Computed values

- Ag$_2$RuZr [P4/mmm]: OFR2 density of states within about 0.2 eV of the Fermi level 0.150 states/eV per atom
- ordered Pb$_2$Si$_{0.5}$Ge$_{2.5}$ [Cm]: DFT-LDA density of states within about 0.2 eV of the Fermi level 0.083 states/eV per atom
- Ta$_7$Zr [P4/mmm]: SOGGA density of states within about 0.2 eV of the Fermi level 1.481 states/eV per atom
- Ta$_2$VNb [Fm$\bar{3}$m]: DFT (PBEsol) density of states within about 0.2 eV of the Fermi level 1.544 states/eV per atom, mean Fermi velocity 4.642 10⁵ m/s, Drude plasma energy (mean over directions) 8.210 eV, resistivity times mean free path, ρλ (mean over directions) 4.072 10⁻¹⁶ Ω m²
- Ti$_2$Hf$_2$P [P$\bar{3}$m1]: HSEsol density of states within about 0.2 eV of the Fermi level 0.496 states/eV per atom
- Ba2Rh2Si3Ge3 [C2], -2.25% uniaxial strain along [001]: BEEF-vdW density of states within about 0.2 eV of the Fermi level 0.435 states/eV per atom, energy relative to the unstrained cell 3.757 meV/atom, uniaxial stress, positive in tension -2.472 GPa
- ZnPtCaSr [F$\bar{4}$3m]: BLYP density of states within about 0.2 eV of the Fermi level 0.717 states/eV per atom, mean Fermi velocity 6.130 10⁵ m/s
- Al$_5$Sr [F$\bar{4}$3m]: rMS-RPBEl (remark: doubtful) density of states within about 0.2 eV of the Fermi level 0.560 states/eV per atom
- A15 V$_3$Ge, -1.5% uniaxial strain along [001]: rev-vdW-DF2 density of states within about 0.2 eV of the Fermi level 1.540 states/eV per atom, energy relative to the unstrained cell 1.225 meV/atom, uniaxial stress, positive in tension -2.986 GPa
- In$_2$B$_3$As$_2$Sb$_3$ [Imm2]: AM05 density of states within about 0.2 eV of the Fermi level 0.197 states/eV per atom
- Sc2AsTe [P63/mmc], -3% biaxial strain in the (0001) plane, other dimensions held: TM density of states within about 0.2 eV of the Fermi level 0.478 states/eV per atom, energy relative to the unstrained cell 25.75 meV/atom, mean in-plane stress, positive in tension -6.252 GPa
- Li2AuCu3 [P4/mmm], on the lattice of Pd2AuCu3: r2SCAN meta-GGA density of states within about 0.2 eV of the Fermi level 0.297 states/eV per atom